Simulation summary

## MoCo3SiGe3 (P1, triclinic), at 5 GPa
BEEF-vdW results
mean density of states in a window of roughly ±0.2 eV centred on E_F: 0.844 states/eV per atom

## In2Bi3Sb (P-6m2), -4.5% uniaxial strain along [0001], other dimensions held
DFT-r2SCAN results
calculated electronic band gap: 0.00 eV

## TlZn2I5 (C2, monoclinic)
DFT-HSE06 results
formation energy: -0.80 eV per atom

## C16H8Te3 (P2_12_12_1, orthorhombic)
HSE06+D3(BJ) results
calculated E_g (direct): 2.785 eV

## C7Cl5N (Pc, monoclinic)
r2SCAN+D3(BJ) results
electron effective mass m*: 2.65 m_e

## Ba3AsClBr2 (P4/mmm, tetragonal), on the lattice of Sr3AsClBr2
DFT-r2SCAN results
mean nearest-neighbour (NN) spacing: 3.085 Å
average distance from the Ba site to its 6 nearest neighbors: 3.103 Å

## MnFe3N4 (Pc)
DFT-r2SCAN results
mean atomic volume: 9.4 Å³/atom

## ordered Mg0.4Cd0.2Zn0.4Se (I-4m2, tetragonal)
DFT-PBEsol results
hole effective mass m_h* harmonically averaged over directions: 0.323 m_e

## FeCoPd4Ni5 (Cm, monoclinic), +1.5% biaxial strain in the (001) plane
DFT-PBEsol results
magnetic moment per atom: 0.85 μB per atom

## Zr3Te2Se (R32, rhombohedral)
DFT-HSE06 results
calculated electronic band gap: 0.00 eV

## alpha-NiMoO4 (C2/m, monoclinic), +0.8% biaxial strain in the (001) plane
MACE-MPA-0 (machine-learned potential) results
strain energy per atom: 0.808 meV atom⁻¹
average in-plane stress (σ_xx + σ_yy)/2 (tensile > 0): 1.278 GPa

## Y4HfSi3O14 (R-3m, rhombohedral)
SevenNet-0+D3(BJ) (machine-learned potential) results
elastic tensor component C44: 121.5 GPa
Voigt-Reuss-Hill Poisson ratio ν_VRH: 0.299
longitudinal sound speed in the polycrystalline material: 7.788 km s⁻¹
polycrystalline transverse sound velocity: 4.168 km s⁻¹
Debye temperature from elastic constants: 625.1 K